Computed values

Ag2In2SeS3 [C2], (110) surface, ending in Ag over S and Ag, from the bulk band edges by r²SCAN+rVV10 -> ionization potential 5.87 eV
SnNb(PO$_{4}$)$_{3}$(11-20) surface [R3c], top layer 4 O, then P and 2 P, from the bulk band edges by HSE06 -> ionization potential 11.81 eV